DFT results

orthorhombic FrEuZnTe<sub>3</sub> [No. 63] | r2SCAN+rVV10 | average Bader charge of Fr 0.79 e | average Bader charge of Eu 1.53 e | average Bader charge of Zn 0.53 e | average Bader charge of Te -0.95 e
orthorhombic EuAg<sub>2</sub>SiS<sub>4</sub> [No. 23] | DFT (r2SCAN) | average Bader charge of Ag 0.40 e | average Bader charge of Eu 1.55 e | average Bader charge of Si 2.69 e | average Bader charge of S -1.26 e
monoclinic C<sub>8</sub>H<sub>18</sub>N<sub>4</sub>O<sub>6</sub> [No. 14] | r2SCAN+rVV10 | average Bader charge of C 1.12 e | average Bader charge of H 0.21 e | average Bader charge of O -1.25 e | average Bader charge of N -1.31 e
orthorhombic CsAuUTe<sub>3</sub> [No. 63] | r2SCAN+rVV10 | average Bader charge of Cs 0.77 e | average Bader charge of Au -0.40 e | average Bader charge of U 1.78 e | average Bader charge of Te -0.72 e
rhombohedral Co<sub>2</sub>Ti<sub>3</sub>Nb(PO<sub>4</sub>)<sub>6</sub> [No. 146] | r2SCAN+U | average Bader charge of Co 1.28 e | average Bader charge of Ti 2.30 e | average Bader charge of Nb 2.85 e | average Bader charge of P 3.91 e | average Bader charge of O -1.49 e
rhombohedral Mg<sub>3</sub>Rh<sub>2</sub>In<sub>2</sub> [No. 166] | DFT (r2SCAN) | average Bader charge of Mg 1.53 e | average Bader charge of Rh -2.08 e | average Bader charge of In -0.22 e
hexagonal TaRu<sub>7</sub> [No. 187] | DFT (r2SCAN) | average Bader charge of Ta 1.38 e | average Bader charge of Ru -0.20 e
orthorhombic Tm<sub>2</sub>Ni<sub>2</sub>Al [No. 71] | DFT (r2SCAN) | average Bader charge of Tm 1.41 e | average Bader charge of Ni -1.64 e | average Bader charge of Al 0.47 e
cubic IrSi<sub>2</sub> [No. 225] | DFT (r2SCAN) | average Bader charge of Ir -2.19 e | average Bader charge of Si 1.09 e
monoclinic Li<sub>2</sub>CeMnCl<sub>8</sub> [No. 10] | r2SCAN+U+rVV10 | average Bader charge of Li 0.91 e | average Bader charge of Ce 2.20 e | average Bader charge of Mn 1.45 e | average Bader charge of Cl -0.69 e
cubic YbPdH<sub>3</sub> [No. 221] | DFT (r2SCAN) | average Bader charge of Yb 1.50 e | average Bader charge of Pd -0.43 e | average Bader charge of H -0.36 e
orthorhombic Sr<sub>3</sub>Pd<sub>4</sub>Si<sub>4</sub> [No. 71] | DFT (r2SCAN) | average Bader charge of Sr 1.40 e | average Bader charge of Pd -0.93 e | average Bader charge of Si -0.13 e
YSc4Zn5 [P4/mmm] | DFT (r2SCAN) | average Bader charge of Y 1.45 e | average Bader charge of Sc 1.45 e | average Bader charge of Zn -1.45 e
cubic NaGdFeH<sub>6</sub> [No. 216] | DFT (r2SCAN) | average Bader charge of Na 0.83 e | average Bader charge of Gd 1.88 e | average Bader charge of Fe 0.36 e | average Bader charge of H -0.51 e
tetragonal YNi<sub>4</sub>Ga<sub>8</sub> [No. 139] | DFT (r2SCAN) | average Bader charge of Y 1.62 e | average Bader charge of Ni -0.44 e | average Bader charge of Ga 0.02 e
LaCeH2Cl4 [P-6m2] | r2SCAN+rVV10 | average Bader charge of La 2.00 e | average Bader charge of Ce 1.98 e | average Bader charge of H -0.58 e | average Bader charge of Cl -0.70 e
monoclinic Cs<sub>2</sub>KTlO<sub>3</sub> [No. 12] | r2SCAN+rVV10 | average Bader charge of Cs 0.81 e | average Bader charge of K 0.81 e | average Bader charge of Tl 1.27 e | average Bader charge of O -1.23 e
orthorhombic MnAu<sub>5</sub>Zn<sub>6</sub> [No. 71] | DFT (r2SCAN) | average Bader charge of Mn 0.76 e | average Bader charge of Au -0.72 e | average Bader charge of Zn 0.47 e
monoclinic C<sub>7</sub>H<sub>6</sub>BNO<sub>2</sub> [No. 14] | r2SCAN+rVV10 | average Bader charge of C 0.04 e | average Bader charge of H 0.27 e | average Bader charge of B 2.31 e | average Bader charge of O -1.45 e | average Bader charge of N -1.34 e
orthorhombic YMnAl<sub>2</sub> [No. 63] | DFT (r2SCAN) | average Bader charge of Y 1.54 e | average Bader charge of Mn -0.96 e | average Bader charge of Al -0.29 e
orthorhombic La<sub>3</sub>Mg<sub>9</sub>Ag<sub>2</sub> [No. 71] | DFT (r2SCAN) | average Bader charge of La 0.88 e | average Bader charge of Mg 0.26 e | average Bader charge of Ag -2.50 e
CaAgMoCl6 [P-31c] | r2SCAN+U+rVV10 | average Bader charge of Ag 0.68 e | average Bader charge of Ca 1.59 e | average Bader charge of Mo 1.74 e | average Bader charge of Cl -0.67 e
orthorhombic RbAgH<sub>2</sub>Cl<sub>4</sub> [No. 23] | r2SCAN+rVV10 | average Bader charge of Rb 0.87 e | average Bader charge of Ag 0.59 e | average Bader charge of H 0.42 e | average Bader charge of Cl -0.58 e
RbK2VSe4 [I-42m] | r2SCAN+rVV10 | average Bader charge of Rb 0.80 e | average Bader charge of K 0.81 e | average Bader charge of V 1.47 e | average Bader charge of Se -0.97 e
orthorhombic Ca<sub>6</sub>MgPd<sub>2</sub> [No. 71] | DFT (r2SCAN) | average Bader charge of Ca 1.14 e | average Bader charge of Mg -1.65 e | average Bader charge of Pd -2.61 e
triclinic C<sub>34</sub>H<sub>28</sub>CoN<sub>4</sub>O<sub>10</sub> [No. 2] | r2SCAN+rVV10 | average Bader charge of N -1.35 e | average Bader charge of H 0.21 e | average Bader charge of Co 1.43 e | average Bader charge of C 0.32 e | average Bader charge of O -1.27 e
monoclinic KLiP<sub>2</sub>O<sub>6</sub> [No. 15] | DFT (r2SCAN) | average Bader charge of K 0.90 e | average Bader charge of Li 0.91 e | average Bader charge of P 3.86 e | average Bader charge of O -1.59 e
monoclinic Ca<sub>2</sub>FeSn<sub>2</sub> [No. 12] | DFT (r2SCAN) | average Bader charge of Ca 1.36 e | average Bader charge of Fe -0.15 e | average Bader charge of Sn -1.29 e
Bi₂CeO₄Te [#123] | r2SCAN+U | average Bader charge of Ce 2.42 e | average Bader charge of Bi 1.71 e | average Bader charge of O -1.25 e | average Bader charge of Te -0.86 e
monoclinic Y<sub>8</sub>PdAg<sub>2</sub> [No. 12] | DFT (r2SCAN) | average Bader charge of Y 1.08 e | average Bader charge of Pd -3.13 e | average Bader charge of Ag -2.76 e
rhombohedral La<sub>6</sub>RuIr<sub>2</sub>Pt [No. 146] | DFT (r2SCAN) | average Bader charge of La 1.22 e | average Bader charge of Ru -1.75 e | average Bader charge of Ir -1.93 e | average Bader charge of Pt -1.72 e
cubic MgZrNiPt [No. 216] | DFT (r2SCAN) | average Bader charge of Mg 1.59 e | average Bader charge of Zr 1.67 e | average Bader charge of Ni -0.94 e | average Bader charge of Pt -2.32 e